Simulation summary

We ran GW (G0W0 from PBE) on alpha-CsCl (space group Pm-3m) (+1.5% biaxial strain in the (111) plane) and found that its calculated Eg is 7.8 eV. Experiment gives unstrained CsCl (CsCl type, Pm-3m) a band gap of 8.3 eV (mostly low-temperature values).